Calculated properties

1. Si₀.₅Ge₀.₅(100)-(2×1) surface, each dimer atom capped by one Cl, etch step (*Ge)GeCl3 → *GeCl + GeCl2(g) (GeCl2 leaving; once the site has reacted with 2 Cl2), Ge centre initially coordinated by Cl at 2.17, 2.17 and 2.18 Å and by Ge at 2.57 Å, 1.22 nm² supercell: rev-vdW-DF2//r2SCAN+rVV10 (remark: r2SCAN+rVV10 missed its lab check on desorption; includes the strain of a crowded layer; one random arrangement of the alloy) ΔEr for forming the separated products -0.03 eV, reaction energy of the product desorption step 0.45 eV
2. bare Mo(110) surface, reaction BuSH → SBu* + H* (by S-H scission; BuSH = butanethiol), slab cell with a surface area of 1.12 nm²: rev-vdW-DF2//r2SCAN+rVV10 (remark: not checked against measurements) final-state energy with products adsorbed, relative to reactants at infinite separation -3.44 eV
3. transfer of one H atom from adsorbed Cp to the Rh(211) surface to leave adsorbed cyclo[CCHCHCHCH]: r2SCAN+rVV10//rev-vdW-DF2 (remark: not checked against measurements; the slab's lower magnetic state isn't used) reaction energy E_rxn, non-interacting separate adsorbates -0.07 eV
4. amorphous Si₂N₂O (1.7 NH₂/nm², 3.4 OH/nm², 3.4 NH/nm²), reaction PH3 → PH2* + H* (with the H going to the surface's N or O, opening one of the surface's Si-N bonds), slab cell with a surface area of 1.18 nm²: rev-vdW-DF2//r2SCAN+rVV10 (remark: not checked against measurements; its edge-sharing tetrahedra may be unusually reactive; one patch of a glass that a learned potential made; the slab has a lower form) final-state energy with products adsorbed, relative to reactants at infinite separation 0.17 eV
5. reaction Al(CH3CH(CH2)CH3)(iPr-amd)* → Al(CH3CH(CH2)CH3)* + iPr-amd* on Al/Ni-terminated NiAl(110), iPr-amd: N,N'-diisopropylacetamidinate: optB88-vdW//rev-vdW-DF2 (remark: this method puts whole depositions too far uphill) reaction energy E_rxn, non-interacting separate adsorbates 0.53 eV
6. reaction Ti(C2H5)CpCl2* → Ti(C2H4)CpCl2* + H* on Al-terminated γ-TiAl(110): optB88-vdW//rev-vdW-DF2 (remark: this method puts whole depositions too far uphill) reaction energy E_rxn, non-interacting separate adsorbates 0.18 eV
7. otherwise H-covered 4H-SiC(11-20), reaction C2H4(g) → C2H4* (addition to dangling bonds; one C atom bonds to the bare site) at a bare Si atom, a neighbouring C bears H, 1.07 nm² cell: ωB97M-V//r2SCAN+rVV10 with a CCSD(T) cluster correction (remark: not checked against measurements) ΔE_rxn from the separated reactants to the product -1.00 eV
8. reaction IrO(Cp)* → Ir(Cp)* + O* on Ir(211): r2SCAN+rVV10//rev-vdW-DF2 (remark: this method puts whole depositions too far uphill) reaction energy E_rxn, non-interacting separate adsorbates -0.88 eV
9. Cu₂O(100) model of the Cu native oxide, with 5.6 bridging OH sites per nm², reaction Mo(cht)(CO)3 → Mo(cht)(CO)2* + CO (Mo(cht)(CO)3 = tricarbonyl(cycloheptatriene)molybdenum), slab cell with a surface area of 1.43 nm²: rev-vdW-DF2//r2SCAN+rVV10 (remark: not checked against measurements) final-state energy with products adsorbed, relative to reactants at infinite separation 0.20 eV, ΔEr for non-interacting reactants going to non-interacting products 0.55 eV, byproduct desorption energy, E_des 0.35 eV
10. vitreous AlN, reaction Al-N + H2O → Al-OH + H-N of one molecule with one Al-N bond, at one 1.86 Å bond picked for a low product, with the attacked Al bonded to 4 N, and the leaving N to 4 Al at angles of 94°, 101° and 139° to the bond: rev-vdW-DF2 on r2SCAN+rVV10 geometries (remark: the same calculation in r2SCAN+rVV10 missed its lab check on reaction energies; a learned potential made the glass; other bonds change too; the search is unsure in glasses with a metal; the molecule falls apart with no barrier; the attacked bond doesn't fully break) ΔE_rxn (vs. free molecule + empty glass, negative = favourable) -1.83 eV
11. non-crystalline HfO₂ with 6.7 surface OH groups per square nanometer, reaction O-H* + B2H6 → O-B2H5* + H2, slab cell with a surface area of 1.19 nm²: ωB97M-V//r2SCAN+rVV10 (remark: not checked against measurements; one patch of a glass that a learned potential made; other bonds change too) final-state energy with products adsorbed, relative to reactants at infinite separation -0.48 eV, ΔEr for non-interacting reactants going to non-interacting products -0.39 eV, byproduct desorption energy, E_des 0.09 eV
12. elementary step CH₂OH* → CH₂* + OH* on Al₃Sc(111) with mixed Al/Sc termination: rev-vdW-DF2 (remark: not checked against measurements) reaction energy E_rxn, non-interacting separate adsorbates -1.96 eV
13. the reaction RuCl* → Ru* + Cl* on Ru(0001) precovered with 11.8 O per nm², 1.02 nm² cell: r2SCAN+rVV10//rev-vdW-DF2 (remark: this method puts whole depositions too far uphill) reaction energy E_rxn, non-interacting separate adsorbates 0.40 eV
14. Si(100)-(2×1), with one Cl on each dimer atom, reaction Cl* + SiHCl3 → H* + SiCl4, 1.18 nm² cell: ωB97M-V//r2SCAN+rVV10 with a CCSD(T) cluster correction (remark: not checked against measurements) final-state energy with products adsorbed, relative to reactants at infinite separation -0.36 eV, ΔEr for non-interacting reactants going to non-interacting products 0.00 eV, byproduct desorption energy, E_des 0.36 eV
15. α-cristobalite SiO2(101) with 4.9 single silanols per nm², reaction O-SiH2(NEt2)* + H → O-SiH2* + HNEt2 (ligand's removal by a hydrogen atom; following O-H* + SiH2(NEt2)2 → O-SiH2(NEt2)* + HNEt2; the grafted Si is bonded to one O of the surface), 1.63 nm² cell: ωB97M-V//r2SCAN+rVV10 (remark: not checked against measurements) energy change on going from the separated reactants to the separated products 0.45 eV
16. amorphous Si₃N₄ film surface with NH₂ and NH site densities of 4.3 and 4.3 nm⁻², respectively, reaction N-H* + SiMe3Cl → N-SiMe3* + HCl (SiMe3Cl = chlorotrimethylsilane), slab cell with a surface area of 1.16 nm²: optB88-vdW//r2SCAN+rVV10 (remark: not checked against measurements; its edge-sharing tetrahedra may be unusually reactive; one patch of a glass that a learned potential made; the slab has a lower form) ΔEr for non-interacting reactants going to non-interacting products 0.01 eV
17. the reaction SiH2CH2CHCH2* → CH2CHCH2* + SiH2* on Si-terminated MnP-type RhSi(011) (axes b < a < c): optB88-vdW//rev-vdW-DF2 (remark: not checked against measurements) reaction energy E_rxn, non-interacting separate adsorbates 0.01 eV
18. vitreous Hf₂Si₂O₅N₂, reaction Hf-O + HF → Hf-F + H-O of one molecule with one Hf-O bond, for a single 2.04 Å bond selected for its low transition-state energy, attacked Hf coordinated by 2 N and 3 O, leaving O by 3 Hf at 100° and 143° to that bond: r2SCAN+rVV10 (remark: this method missed its lab check on reaction energies; a learned potential made the glass; the search is unsure in glasses with a metal; the attacked bond doesn't fully break) ΔE_rxn (vs. free molecule + empty glass, negative = favourable) -1.12 eV
19. vitreous Al₂O₃, reaction Al-O + CH3OH → Al-OCH3 + H-O of one molecule with one Al-O bond, one typical site: 1.81 Å bond, attacked Al with 4 O neighbors, leaving O with 4 Al neighbors, angles to the bond 105°, 106° and 109°: PBE0-D3(BJ) on r2SCAN+rVV10 geometries (remark: the same calculation in r2SCAN+rVV10 missed its lab check on reaction energies; a learned potential made the glass; other bonds change too; the search is unsure in glasses with a metal; includes a lasting rearrangement of the glass) ΔE_rxn (vs. free molecule + empty glass, negative = favourable) 4.07 eV
20. the reaction Ru(CH3C(CH2)C(CH2)CH2)* → Ru* + CH3C(CH2)C(CH2)CH2* on Al-terminated RuAl(100): optB88-vdW//rev-vdW-DF2 (remark: this method puts whole depositions too far uphill) reaction energy E_rxn, non-interacting separate adsorbates 0.48 eV
21. the reaction HF* + O* → OH* + F* on Co(0001): optB88-vdW//rev-vdW-DF2 (remark: not checked against measurements) reaction energy E_rxn, non-interacting separate adsorbates -0.62 eV
22. reaction CH3CH2C* → CH3CHC* + H* on Si-terminated ZrSi2(021) (axes c < a < b): rev-vdW-DF2 (remark: not checked against measurements) reaction energy E_rxn, non-interacting separate adsorbates 0.10 eV
23. surface reaction CH₃NH* → CH₃* + NH* on the N termination of ε-phase TaN(101̄1): r2SCAN+rVV10//rev-vdW-DF2 (remark: not checked against measurements) reaction energy E_rxn, non-interacting separate adsorbates -1.06 eV
24. reaction Pt(CH3)(cod)* → Pt(cod)* + CH3* on Si-terminated PtSi(011) (axes b < a < c), cod: 1,5-cyclooctadiene: rev-vdW-DF2 (remark: this method puts whole depositions too far uphill) reaction energy E_rxn, non-interacting separate adsorbates -1.39 eV